[HSE12s+SOC] Ba3LaC4 [I4/mmm, no. 139]: calculated band gap Eg = 0.00 eV
[HSE] CsMg4PAs2 [P4/mmm], +2% biaxial strain in the (100) plane: calculated band gap Eg = 1.99 eV
[rMS-RPBEl] ZrPtPdIn [F-43m, no. 216]: calculated band gap Eg = 0.00 eV
[GW (G0W0@HSE06)] SrBi2SnO6 [R3, no. 146], under 4 GPa: calculated band gap Eg = 4.40 eV